Task: estimate the r2SCAN+rVV10 with HSE06 band edges result for cubic CaO(100) contacted by cubic Ag(111) (remark: this method failed a lab check: a barrier's change between two metals on one substrate).
Answer: n-type barrier height 3.06 eV and p-type barrier height 2.25 eV

Q: What does r2SCAN+rVV10 with HSE06 band edges give for cubic NiO(100) contacted by cubic RuAl(100) (remark: this method failed a lab check: a barrier's change between two metals on one substrate)?
A: The n-type barrier height is 1.57 eV and the p-type barrier height is 3.05 eV.

Q: What does r2SCAN with hybrid band edges give for amorphous Sr₂Ta₂O₇ in contact with 4H-SiC (remark: a learned potential made the glass; this method failed a lab check: barrier for electrons)?
A: The conduction band offset (barrier for electrons) is 0.415 eV.

Q: What does r2SCAN+rVV10 with HSE06 band edges give for Fm-3m LaBi(100) on I4/mmm Ba2ZnN2(001) (remark: this method failed a lab check: a barrier's change between two metals on one substrate)?
A: The n-type barrier height is 0.846 eV and the p-type barrier height is 0.338 eV.

Task: estimate the r2SCAN+rVV10 with HSE06 band edges result for rhombohedral CuFeO₂(011̄2) contacted by monoclinic Co₂Al₉(001) (remark: this method failed a lab check: a barrier's change between two metals on one substrate).
Answer: n-type barrier height 0.713 eV and p-type barrier height 1.00 eV

Task: estimate the r2SCAN+rVV10 with HSE06 band edges result for tetragonal LaOCl(001) contacted by cubic NdHg(110) (remark: this method failed a lab check: a barrier's change between two metals on one substrate; 4f levels left out).
Answer: n-type barrier height 0.804 eV and p-type barrier height 4.80 eV

Task: estimate the r2SCAN+rVV10 with HSE06 band edges result for the HfO₂(210) (polar orthorhombic hafnia type)–Nb(110) interface.
Answer: n-type barrier height 1.81 eV

Task: estimate the r2SCAN+rVV10 with HSE06 band edges result for cubic LiAlGe(100) contacted by tetragonal CuMnAs(001) (remark: this method failed a lab check: a barrier's change between two metals on one substrate).
Answer: n-type barrier height 0.107 eV and p-type barrier height 0.218 eV

Q: What does r2SCAN+rVV10 with HSE06 band edges give for tetragonal BaAl₂Te₄(100) contacted by hexagonal YGa₂(101̄1) (remark: this method failed a lab check: a barrier's change between two metals on one substrate)?
A: The n-type barrier height is 0.237 eV and the p-type barrier height is 1.77 eV.

Q: What does r2SCAN+rVV10 with HSE06 band edges give for tetragonal CuPN₂(110) contacted by tetragonal Fe₂B(101) (remark: this method failed a lab check: a barrier's change between two metals on one substrate)?
A: The n-type barrier height is 1.80 eV and the p-type barrier height is 1.49 eV.

Q: What does r2SCAN+rVV10 with HSE06 band edges give for cubic Ca₃PN(100) contacted by tetragonal TiAl(101), coincidence cell 3 (remark: this method failed a lab check: a barrier's change between two metals on one substrate)?
A: The n-type barrier height is 0.900 eV and the p-type barrier height is 0.718 eV.

Q: What does r2SCAN+rVV10 with HSE06 band edges give for monolayer PtS2 on NbC(100) (remark: this method failed a lab check: a barrier's change between two contacts, against spectra)?
A: The n-type barrier height is 0.669 eV and the p-type barrier height is 1.98 eV.

Task: estimate the r2SCAN+rVV10 with HSE06 band edges result for monoclinic AlNbO₄(110) contacted by cubic Ag(111) (remark: this method failed a lab check: a barrier's change between two metals on one substrate).
Answer: n-type barrier height 1.24 eV and p-type barrier height 3.87 eV

Q: What does r2SCAN+rVV10 with HSE06 band edges give for orthorhombic BaCO₃(101) contacted by cubic ZrIr₃(100) (remark: this method failed a lab check: a barrier's change between two metals on one substrate)?
A: The n-type barrier height is 2.72 eV and the p-type barrier height is 3.55 eV.

Task: estimate the r2SCAN+rVV10 with HSE06 band edges result for cubic In₂O₃(100) contacted by cubic PtAl(100), coincidence cell 2 (remark: this method failed a lab check: a barrier's change between two metals on one substrate).
Answer: n-type barrier height -0.146 eV and p-type barrier height 2.75 eV

Task: estimate the r2SCAN+rVV10 with HSE06 band edges result for orthorhombic PbZrO₃(001) contacted by cubic TiN(100) (remark: this method failed a lab check: a barrier's change between two metals on one substrate).
Answer: n-type barrier height 0.152 eV and p-type barrier height 3.38 eV

Task: estimate the r2SCAN+rVV10 with HSE06 band edges result for the rock salt-structured KBr(001)–Sc(0001) interface.
Answer: n-type barrier height 0.579 eV

Q: What does r2SCAN+rVV10 with HSE06 band edges give for trigonal Nd₂O₃(0001) contacted by cubic ZrC(100) (remark: this method failed a lab check: a barrier's change between two metals on one substrate; 4f levels left out)?
A: The n-type barrier height is 2.36 eV and the p-type barrier height is 2.92 eV.

Q: What does r2SCAN+rVV10 with HSE06 band edges give for monolayer ZrS2 on Rh(110) (remark: the sheet didn't stay whole; this method failed a lab check: a barrier's change between two contacts, against spectra)?
A: The n-type barrier height is 0.611 eV and the p-type barrier height is 1.38 eV.

Task: estimate the r2SCAN with HSE06 band edges result for the interface between Li and InAs(110) (remark: this method failed a lab check: a barrier's change between two contacts on one III–V crystal; this method failed a lab check: a barrier's change between two nitrides or other such compounds on Si or Ge).
Answer: n-type barrier height -1.05 eV and p-type barrier height 1.30 eV

Q: What does r2SCAN with hybrid band edges give for amorphous Tm₀.₇Si₀.₃O₁.₆₅ in contact with GaN (remark: a learned potential made the glass; this method failed a lab check: barrier for electrons; 4f levels left out)?
A: The conduction band offset (barrier for electrons) is 2.27 eV.

Q: What does r2SCAN+rVV10 with HSE06 band edges give for cubic La₂Hf₂O₇(110) contacted by monoclinic Cu₆Sn₅(001) (remark: this method failed a lab check: a barrier's change between two metals on one substrate)?
A: The n-type barrier height is 2.07 eV and the p-type barrier height is 3.83 eV.

Q: What does r2SCAN+rVV10 with HSE06 band edges give for cubic KNiF₃(100) contacted by cubic FeNi₃(100) (remark: this method failed a lab check: a barrier's change between two metals on one substrate)?
A: The n-type barrier height is 2.30 eV and the p-type barrier height is 3.94 eV.

Q: What does r2SCAN+rVV10 with HSE06 band edges give for Fm-3m LuS(100) on Cc Ga2Se3(010) (remark: this method failed a lab check: a barrier's change between two metals on one substrate)?
A: The n-type barrier height is 0.332 eV and the p-type barrier height is 1.72 eV.